DFT results

## SiCl4 surface species on a NbSi2(10-12) slab with silicon termination
detailed balance with unit sticking on rev-vdW-DF2 results
remark: this method missed its lab check on binding energies
log10 of the rate constant for desorption in s⁻¹ at 200 °C: 12.0
log10 of the rate constant for desorption in s⁻¹ at 300 °C: 12.5
log10 of the rate constant for desorption in s⁻¹ at 400 °C: 12.9

## CH2CHCHCH2 adsorbed on the Ru(10-15) surface
detailed balance with unit sticking on r2SCAN+rVV10//rev-vdW-DF2 results
remark: the same calculation in rev-vdW-DF2 missed its lab check on binding energies
log10 of the rate constant for desorption in s⁻¹ at 200 °C: -19.9
log10 of the rate constant for desorption in s⁻¹ at 300 °C: -13.3
log10 of the rate constant for desorption in s⁻¹ at 400 °C: -8.8

## CO on a NiSi(010) surface terminated by both Ni and Si atoms (indexed with b < a < c)
detailed balance with unit sticking on rev-vdW-DF2 results
remark: this method missed its lab check on binding energies
log10 of the rate constant for desorption in s⁻¹ at 200 °C: 3.1
log10 of the rate constant for desorption in s⁻¹ at 300 °C: 5.3
log10 of the rate constant for desorption in s⁻¹ at 400 °C: 6.7

## O2 adsorbed on Si-terminated tetragonal MoSi2(112)
detailed balance with unit sticking on r2SCAN+rVV10//rev-vdW-DF2 results
remark: the same calculation in rev-vdW-DF2 missed its lab check on binding energies; the surface itself rearranges; some starts fell apart, so it may be short-lived
log10 of the rate constant for desorption in s⁻¹ at 200 °C: -7.6
log10 of the rate constant for desorption in s⁻¹ at 300 °C: -3.4
log10 of the rate constant for desorption in s⁻¹ at 400 °C: -0.5

## SiCl4 surface species on a NiSi2(111) slab with silicon termination
detailed balance with unit sticking on rev-vdW-DF2 results
remark: this method missed its lab check on binding energies
log10 of the rate constant for desorption in s⁻¹ at 200 °C: 12.0
log10 of the rate constant for desorption in s⁻¹ at 300 °C: 12.6
log10 of the rate constant for desorption in s⁻¹ at 400 °C: 12.9

## SiH3F adsorbed on Si-terminated Mo5Si3(110)
detailed balance with unit sticking on r2SCAN+rVV10//rev-vdW-DF2 results
remark: the same calculation in rev-vdW-DF2 missed its lab check on binding energies
log10 of the rate constant for desorption in s⁻¹ at 200 °C: 1.8
log10 of the rate constant for desorption in s⁻¹ at 300 °C: 4.3
log10 of the rate constant for desorption in s⁻¹ at 400 °C: 6.1

## adsorbed CH3CH2CH2CH3 on Si–Ti-terminated C54-TiSi2(131) (lattice constants ordered a < b < c)
detailed balance with unit sticking on optB88-vdW//rev-vdW-DF2 results
remark: the same calculation in rev-vdW-DF2 missed its lab check on binding energies
log10 of the rate constant for desorption in s⁻¹ at 200 °C: 8.6
log10 of the rate constant for desorption in s⁻¹ at 300 °C: 9.9
log10 of the rate constant for desorption in s⁻¹ at 400 °C: 10.9

## cyclo-C(CH2CH3)CH2CH2CH2CH adsorbed on the Al/Ni-terminated NiAl(110) surface
detailed balance with unit sticking on r2SCAN+rVV10//rev-vdW-DF2 results
remark: the same calculation in rev-vdW-DF2 missed its lab check on binding energies
log10 of the rate constant for desorption in s⁻¹ at 200 °C: 9.3
log10 of the rate constant for desorption in s⁻¹ at 300 °C: 10.5
log10 of the rate constant for desorption in s⁻¹ at 400 °C: 11.4

## CH3N(CH3)CH2CHCH2 adsorbate on the aluminum-terminated (001) face of θ-CuAl2
detailed balance with unit sticking on optB88-vdW//rev-vdW-DF2 results
remark: the same calculation in rev-vdW-DF2 missed its lab check on binding energies
log10 of the rate constant for desorption in s⁻¹ at 200 °C: -1.5
log10 of the rate constant for desorption in s⁻¹ at 300 °C: 2.1
log10 of the rate constant for desorption in s⁻¹ at 400 °C: 4.7

## MoO2Cl2 adsorbed on the Mo(111) surface
detailed balance with unit sticking on optB88-vdW//rev-vdW-DF2 results
remark: the same calculation in rev-vdW-DF2 missed its lab check on binding energies; some starts fell apart, so it may be short-lived
log10 of the rate constant for desorption in s⁻¹ at 200 °C: -45.2
log10 of the rate constant for desorption in s⁻¹ at 300 °C: -34.1
log10 of the rate constant for desorption in s⁻¹ at 400 °C: -26.3

## IrF3 adsorbed on the Ir(211) surface
detailed balance with unit sticking on rev-vdW-DF2 results
remark: this method missed its lab check on binding energies; some starts fell apart, so it may be short-lived
log10 of the rate constant for desorption in s⁻¹ at 200 °C: -29.6
log10 of the rate constant for desorption in s⁻¹ at 300 °C: -21.3
log10 of the rate constant for desorption in s⁻¹ at 400 °C: -15.5

## Al(CH3CH(CH2)CH3)2(acac) adsorbed on Al/Sc-terminated Al3Sc(111), acac: acetylacetonate
detailed balance with unit sticking on rev-vdW-DF2 results
remark: this method missed its lab check on binding energies
log10 of the rate constant for desorption in s⁻¹ at 200 °C: 3.5
log10 of the rate constant for desorption in s⁻¹ at 300 °C: 6.5
log10 of the rate constant for desorption in s⁻¹ at 400 °C: 8.6

## cyclo-C(CHCH3)CHCHCHCH adsorbed on the Al/Ir-terminated IrAl(110) surface
detailed balance with unit sticking on RPBE//rev-vdW-DF2 results
remark: the same calculation in rev-vdW-DF2 missed its lab check on binding energies
log10 of the rate constant for desorption in s⁻¹ at 200 °C: 10.2
log10 of the rate constant for desorption in s⁻¹ at 300 °C: 11.7
log10 of the rate constant for desorption in s⁻¹ at 400 °C: 12.7

## cyclo[CH2CH2CH2CH2CH2CH2] adsorbed on Co(0001)
detailed balance with unit sticking on r2SCAN+rVV10//rev-vdW-DF2 results
remark: the same calculation in rev-vdW-DF2 missed its lab check on binding energies
log10 of the rate constant for desorption in s⁻¹ at 200 °C: 8.0
log10 of the rate constant for desorption in s⁻¹ at 300 °C: 9.2
log10 of the rate constant for desorption in s⁻¹ at 400 °C: 10.0

## WOBr2 adsorbed on the W(110) surface
detailed balance with unit sticking on r2SCAN+rVV10//rev-vdW-DF2 results
remark: the same calculation in rev-vdW-DF2 missed its lab check on binding energies; some starts fell apart, so it may be short-lived
log10 of the rate constant for desorption in s⁻¹ at 200 °C: -40.4
log10 of the rate constant for desorption in s⁻¹ at 300 °C: -30.1
log10 of the rate constant for desorption in s⁻¹ at 400 °C: -22.9

## SiH2F2 adsorbed on Si-terminated tetragonal WSi2(112)
detailed balance with unit sticking on r2SCAN+rVV10//rev-vdW-DF2 results
remark: the same calculation in rev-vdW-DF2 missed its lab check on binding energies
log10 of the rate constant for desorption in s⁻¹ at 200 °C: 12.7
log10 of the rate constant for desorption in s⁻¹ at 300 °C: 13.0
log10 of the rate constant for desorption in s⁻¹ at 400 °C: 13.2

## AlH(CH3)Cl surface species on an Al3Ti(110) slab with aluminum termination
detailed balance with unit sticking on rev-vdW-DF2 results
remark: this method missed its lab check on binding energies; some starts fell apart, so it may be short-lived
log10 of the rate constant for desorption in s⁻¹ at 200 °C: -0.9
log10 of the rate constant for desorption in s⁻¹ at 300 °C: 2.3
log10 of the rate constant for desorption in s⁻¹ at 400 °C: 4.5

## Al(CH3CH(CH2)CH3)2(Me-amd) adsorbed on Al-terminated RuAl(100), Me-amd: N,N'-dimethylacetamidinate
detailed balance with unit sticking on rev-vdW-DF2 results
remark: this method missed its lab check on binding energies
log10 of the rate constant for desorption in s⁻¹ at 200 °C: 2.0
log10 of the rate constant for desorption in s⁻¹ at 300 °C: 5.4
log10 of the rate constant for desorption in s⁻¹ at 400 °C: 7.7

## atomic Br adsorbed on Al-terminated γ-TiAl(110)
detailed balance with unit sticking on r2SCAN+rVV10//rev-vdW-DF2 results
remark: the same calculation in rev-vdW-DF2 missed its lab check on binding energies; the slab's lower magnetic state isn't used
log10 of the rate constant for desorption in s⁻¹ at 200 °C: -19.4
log10 of the rate constant for desorption in s⁻¹ at 300 °C: -13.6
log10 of the rate constant for desorption in s⁻¹ at 400 °C: -9.5

## SiH2F2 adsorbed on Si-terminated ZrSi2(021) (axes c < a < b)
detailed balance with unit sticking on optB88-vdW//rev-vdW-DF2 results
remark: the same calculation in rev-vdW-DF2 missed its lab check on binding energies
log10 of the rate constant for desorption in s⁻¹ at 200 °C: 12.6
log10 of the rate constant for desorption in s⁻¹ at 300 °C: 13.1
log10 of the rate constant for desorption in s⁻¹ at 400 °C: 13.4

## SiH3Br surface species on a Mo3Si(110) slab with silicon termination
detailed balance with unit sticking on RPBE//rev-vdW-DF2 results
remark: the same calculation in rev-vdW-DF2 missed its lab check on binding energies; some starts fell apart, so it may be short-lived
log10 of the rate constant for desorption in s⁻¹ at 200 °C: 7.5
log10 of the rate constant for desorption in s⁻¹ at 300 °C: 9.1
log10 of the rate constant for desorption in s⁻¹ at 400 °C: 10.2

## NiI2 on Ni-terminated delta-Ni2Si(100) (axes b < a < c)
detailed balance with unit sticking on RPBE//rev-vdW-DF2 results
remark: the same calculation in rev-vdW-DF2 missed its lab check on binding energies; some starts fell apart, so it may be short-lived
log10 of the rate constant for desorption in s⁻¹ at 200 °C: -17.4
log10 of the rate constant for desorption in s⁻¹ at 300 °C: -11.3
log10 of the rate constant for desorption in s⁻¹ at 400 °C: -7.1

## AlH2(dmap) adsorbed on Cu(111), dmap: 1-dimethylamino-2-propoxide
detailed balance with unit sticking on rev-vdW-DF2 results
remark: this method missed its lab check on binding energies; some starts fell apart, so it may be short-lived
log10 of the rate constant for desorption in s⁻¹ at 200 °C: 0.8
log10 of the rate constant for desorption in s⁻¹ at 300 °C: 3.7
log10 of the rate constant for desorption in s⁻¹ at 400 °C: 5.7

## CH2CHCHCH2 adsorbed on the Rh(111) surface
detailed balance with unit sticking on r2SCAN+rVV10//rev-vdW-DF2 results
remark: the same calculation in rev-vdW-DF2 missed its lab check on binding energies; the slab's lower magnetic state isn't used
log10 of the rate constant for desorption in s⁻¹ at 200 °C: -10.5
log10 of the rate constant for desorption in s⁻¹ at 300 °C: -5.5
log10 of the rate constant for desorption in s⁻¹ at 400 °C: -2.1